{"compound": "silicon (space group Fd-3m) with a substitutional antimony concentration of 1.5×10²¹ atoms/cm³ (3.12 at.%)", "system": "periodic neutral impurities, r2SCAN lattice of the undoped host, spin-orbit coupling neglected", "method": "r²SCAN", "remark": "the same calculation in HSE06 missed its lab check", "calculated shift in bandgap energy from the undoped to the doped crystal (host-like band edges) [eV]": -0.033}
{"compound": "heavily doped SiGe (F-43m) with 0.926% substitution of Ge by C ([C] = 2.2×10²⁰ cm⁻³)", "system": "ordered alloy, neutral dopants in a periodic supercell, undoped r2SCAN lattice parameters, without SOC", "method": "TASK on r²SCAN geometries", "remark": "the same calculation in HSE06 missed its lab check", "calculated shift in bandgap energy from the undoped to the doped crystal (host-like band edges) [eV]": -0.006}
{"compound": "Zr-doped InGaZnO4 (R3m, 11.1% of Ga sites substituted, 1.4×10²¹ cm⁻³)", "system": "layered Ga/Zn ordering, periodically repeated neutral impurities, r2SCAN lattice of the pure host crystal, spin-orbit coupling not included", "method": "r²SCAN", "remark": "the same calculation in HSE06 missed its lab check", "calculated shift in bandgap energy from the undoped to the doped crystal (host-like band edges) [eV]": 0.114}
{"compound": "3C-SiC (F-43m) with Ga on 0.926% of the Si sites (4.5×10²⁰ cm⁻³)", "system": "periodic array of neutral dopants, at the undoped r2SCAN lattice, no spin-orbit coupling", "method": "r²SCAN", "remark": "the same calculation in HSE06 missed its lab check", "calculated shift in bandgap energy from the undoped to the doped crystal (host-like band edges) [eV]": -0.038}
{"compound": "InAs (F-43m) with Se on 1.56% of the As sites (2.8×10²⁰ cm⁻³)", "system": "periodic array of neutral dopants, at the undoped r2SCAN+rVV10 lattice, no spin-orbit coupling", "method": "LAK on r²SCAN geometries", "remark": "the same calculation in HSE06 missed its lab check", "calculated shift in bandgap energy from the undoped to the doped crystal (host-like band edges) [eV]": -0.016}
{"compound": "heavily doped SiGe (F-43m) with 1.56% substitution of Si by N ([N] = 3.7×10²⁰ cm⁻³)", "system": "ordered alloy, neutral dopants in a periodic supercell, undoped r2SCAN lattice parameters, without SOC", "method": "TASK on r²SCAN geometries", "remark": "not checked against measurements", "calculated shift in bandgap energy from the undoped to the doped crystal (host-like band edges) [eV]": 0.041}
{"compound": "Si-doped SnO2 (P42/mnm, 3.12% of Sn sites substituted, 8.6×10²⁰ cm⁻³)", "system": "periodic neutral impurities, r2SCAN lattice of the undoped host, spin-orbit coupling neglected", "method": "r²SCAN", "remark": "the same calculation in HSE06 missed its lab check", "calculated shift in bandgap energy from the undoped to the doped crystal (host-like band edges) [eV]": -0.157}
{"compound": "heavily doped SiGe (F-43m) with 3.7% substitution of Ge by P ([P] = 8.7×10²⁰ cm⁻³)", "system": "ordered alloy, neutral dopants in a periodic supercell, undoped r2SCAN lattice parameters, without SOC", "method": "r²SCAN", "remark": "the same calculation in HSE06 missed its lab check", "calculated shift in bandgap energy from the undoped to the doped crystal (host-like band edges) [eV]": -0.017}
{"compound": "InP (F-43m) with a substitutional tin concentration of 1.2×10²¹ cm⁻³ (6.25% of the indium sublattice)", "system": "neutral dopant repeated periodically, cell clamped at the dopant-free r2SCAN+rVV10 lattice, SO coupling ignored", "method": "r²SCAN", "remark": "the same calculation in HSE06 missed its lab check", "calculated shift in bandgap energy from the undoped to the doped crystal (host-like band edges) [eV]": -0.116}
{"compound": "Si (Fd-3m) with Ge on 1.85% of the Si sites (9.2×10²⁰ cm⁻³)", "system": "periodic array of neutral dopants, at the undoped r2SCAN lattice, no spin-orbit coupling", "method": "LAK on r²SCAN geometries", "remark": "the same calculation in HSE06 missed its lab check", "calculated shift in bandgap energy from the undoped to the doped crystal (host-like band edges) [eV]": -0.008}
{"compound": "heavily doped GaAs (F-43m) with 3.7% substitution of As by S ([S] = 8.1×10²⁰ cm⁻³)", "system": "periodic neutral impurities, r2SCAN lattice of the undoped host, spin-orbit coupling neglected", "method": "LAK on r²SCAN geometries", "remark": "the same calculation in HSE06 missed its lab check", "calculated shift in bandgap energy from the undoped to the doped crystal (host-like band edges) [eV]": -0.193}
{"compound": "InP (F-43m) with C on 6.25% of the In sites (1.2×10²¹ cm⁻³)", "system": "periodic array of neutral dopants, at the undoped r2SCAN+rVV10 lattice, site symmetry 3m, no spin-orbit coupling", "method": "r²SCAN", "remark": "not checked against measurements; another form is close in energy, and other methods may prefer it; other states lie between the host-like edges", "calculated shift in bandgap energy from the undoped to the doped crystal (host-like band edges) [eV]": -0.424}
{"compound": "Al-doped Ge (Fd-3m, 3.4×10²⁰ cm⁻³, 0.781 at.% substitutional Al)", "system": "periodic neutral impurities, r2SCAN lattice of the undoped host, spin-orbit coupling neglected, conduction band minimum taken at the L point", "method": "r²SCAN", "remark": "the same calculation in HSE06 missed its lab check; the band edge that is followed isn't the host's outermost in this method", "calculated shift in bandgap energy from the undoped to the doped crystal (host-like band edges) [eV]": -0.012}
{"compound": "2H-MoSe2 (space group P63/mmc) with Cl replacing 2.08% of the Se atoms (6.7×10²⁰ cm⁻³)", "system": "bulk layered host at its undoped r2SCAN+rVV10 lattice constants, regularly spaced neutral dopants, without spin-orbit effects", "method": "r²SCAN on r²SCAN+rVV10 geometries", "remark": "the same calculation in HSE06 missed its lab check", "calculated shift in bandgap energy from the undoped to the doped crystal (host-like band edges) [eV]": -0.028}
{"compound": "B-doped Si3Ge (P-4m2, 1.5×10²¹ cm⁻³, 12.5% of Ge sites substituted)", "system": "ordered alloy, neutral dopants in a periodic supercell, undoped r2SCAN lattice parameters, without SOC", "method": "HSE06 on r²SCAN geometries", "remark": "this method missed its lab check", "calculated shift in bandgap energy from the undoped to the doped crystal (host-like band edges) [eV]": -0.028}
{"compound": "β-Ga2O3 (C2/m) with Al on 8.33% of the Ga sites (3.2×10²¹ cm⁻³)", "system": "periodic array of neutral dopants, site beside 6 O, at the undoped r2SCAN lattice, site symmetry m, no spin-orbit coupling", "method": "TASK on r²SCAN geometries", "remark": "the same calculation in HSE06 missed its lab check; another form is close in energy, and other methods may prefer it", "calculated shift in bandgap energy from the undoped to the doped crystal (host-like band edges) [eV]": 0.064}
{"compound": "diamond (Fd-3m) with B on 1.56% of the C sites (2.8×10²¹ cm⁻³)", "system": "periodic array of neutral dopants, at the undoped r2SCAN lattice, no spin-orbit coupling", "method": "r²SCAN", "remark": "the same calculation in HSE06 missed its lab check", "calculated shift in bandgap energy from the undoped to the doped crystal (host-like band edges) [eV]": -0.122}
{"compound": "2H-WSe2 (P63/mmc) with As on 6.25% of the Se sites (2.0×10²¹ cm⁻³)", "system": "bulk layered crystal, periodic array of neutral dopants, at the undoped r2SCAN+rVV10 lattice, no spin-orbit coupling", "method": "HSE06 on r²SCAN+rVV10 geometries", "remark": "this method missed its lab check", "calculated shift in bandgap energy from the undoped to the doped crystal (host-like band edges) [eV]": -0.241}
{"compound": "2H-WSe2 (space group P63/mmc) with Nb replacing 2% of the W atoms (3.2×10²⁰ cm⁻³)", "system": "bulk layered host at its undoped r2SCAN+rVV10 lattice constants, regularly spaced neutral dopants, without spin-orbit effects", "method": "LAK on r²SCAN+rVV10 geometries", "remark": "the same calculation in HSE06 missed its lab check", "calculated shift in bandgap energy from the undoped to the doped crystal (host-like band edges) [eV]": -0.026}
{"compound": "3C-SiC (F-43m) with As on 6.25% of the C sites (3.0×10²¹ cm⁻³)", "system": "periodic array of neutral dopants, at the undoped r2SCAN lattice, no spin-orbit coupling", "method": "LAK on r²SCAN geometries", "remark": "the same calculation in HSE06 missed its lab check", "calculated shift in bandgap energy from the undoped to the doped crystal (host-like band edges) [eV]": -0.439}
{"compound": "heavily aluminum-doped ZnO (P63mc, 6.25% of the zinc replaced, 2.6×10²¹ dopant atoms/cm³)", "system": "periodic neutral impurities, r2SCAN lattice of the undoped host, spin-orbit coupling neglected", "method": "HSE06 on r²SCAN geometries", "remark": "this method missed its lab check", "calculated shift in bandgap energy from the undoped to the doped crystal (host-like band edges) [eV]": -0.300}
{"compound": "N-substituted 3C-SiC (F-43m, 0.926% of the C sublattice, dopant concentration 4.5×10²⁰ cm⁻³)", "system": "periodic neutral impurities, r2SCAN lattice of the undoped host, spin-orbit coupling neglected", "method": "LAK on r²SCAN geometries", "remark": "the same calculation in HSE06 missed its lab check", "calculated shift in bandgap energy from the undoped to the doped crystal (host-like band edges) [eV]": -0.020}
{"compound": "Si (Fd-3m) with As on 1.85% of the Si sites (9.2×10²⁰ cm⁻³)", "system": "periodic array of neutral dopants, at the undoped r2SCAN lattice, no spin-orbit coupling", "method": "LAK on r²SCAN geometries", "remark": "the same calculation in HSE06 missed its lab check", "calculated shift in bandgap energy from the undoped to the doped crystal (host-like band edges) [eV]": -0.013}
{"compound": "3C-SiC (space group F-43m) doped with 1.5×10²¹ cm⁻³ As occupying 3.12% of the Si sites", "system": "periodic neutral impurities, r2SCAN lattice of the undoped host, spin-orbit coupling neglected", "method": "r²SCAN", "remark": "the same calculation in HSE06 missed its lab check", "calculated shift in bandgap energy from the undoped to the doped crystal (host-like band edges) [eV]": -0.005}